DFT results

r²SCAN+rVV10 gives a vacuum-separated Hf$_{0.5}$Zr$_{0.5}$O$_2$ (210) slab containing 8 cation planes and constructed from the antipolar orthorhombic structure (space group Pbca) (6 H$_2$O adsorbed on each side of the slab per 73 Å² cell, Hf and Zr on alternating planes, indexed to a 10.0 × 5.2 × 5.1 Å bulk cell) (remark: not checked against measurements; sensitive to the arrangement of H) a vertical distance from cation layer 7 to cation layer 8, counted from the face where the vacuum level is higher of 1.599 Å.